Simulation summary

compound; system; method; remark; result
gaseous bis(cyclopentadienyl)dimethyltitanium (TiCp2Me2); Ti atom (bonded to 12 C), isolated molecule; r2SCAN on r2SCAN+rVV10 geometries; -; "ground-state QTAIM charge of Ti 1.78 e; Bader atomic charge q(Ti) in the core-hole final state, hole charge counted 1.46 e"
Σ3 (111)/(111)[1-10] symmetric tilt GB of fcc Ag; -; r2SCAN; not checked against measurements; W_sep (work of separation) 1.84 J m⁻²
gas-phase TeF4 fragmenting into TeF3 and atomic fluorine; -; ωB97M-V//ωB97X-D3(BJ); not checked against measurements; BDE(0 K) 4.33 eV
gas-phase ion-pair formation e⁻ + PMe → P⁻ + CH3⁺ + e⁻; -; CCSD(T)//ωB97X-D3(BJ); not checked against measurements; thermochemical onset at 0 K 11.74 eV
(21-31) twin in hcp Ru doped with C at the boundary; 0.93 nm² per solute atom; r2SCAN; this method missed its lab check; segregation energy at the most stable site, relative to an interstitial site in bulk Ru (negative = favorable segregation) -1.44 eV
gaseous nBuNH2; name: butylamine; ωB97X-D3(BJ); -; "Hirshfeld group charge of CH3 0.00 e; lowest net Hirshfeld charge on any CH2 fragment 0.00 e; max. signed Hirshfeld charge on one CH2 group 0.06 e; Hirshfeld group charge of NH2 -0.05 e"
aminated monoclinic HfO2(001), with 3.8 bridging NH2 and 3.8 bridging OH per nm², after adsorbing 7.6 HCl per nm²; removal of one surface atom as H2O(g), 1.05 nm² cell; rev-vdW-DF2//r2SCAN+rVV10; "not checked against measurements; a rebuilt layer, which a real surface needn't reach; an upper bound; the starting surface has a lower form"; energy cost of removal at the easiest site found, with any ligands abstracted from the surface 1.54 eV
amorphous SiO2 with 1.4 free OH per nm²; "etch step (*O)SiF3 + HF(g) + H2O(g) → *OH + H2O(g) + SiF4(g) (HF breaking the last Si-O back bond, with H2O as the proton's relay; once the site has reacted with 2 HF), at the Si that starts bonded to F at 1.56, F at 1.57, F at 1.58 and O at 1.59 Å, whose 1.59 Å bond breaks, 1.45 nm² cell"; HSE06-D3(BJ)//r2SCAN+rVV10 with a ωB97M-V cluster correction; "r2SCAN+rVV10 missed its lab check on barriers; a higher saddle may lie on the way; one patch of a glass that a learned potential made; one site of one small amorphous model; the saddle covers only a later part of the step; the surface is metastable, as it has a lower form"; ΔETS vs. isolated reactants -0.48 eV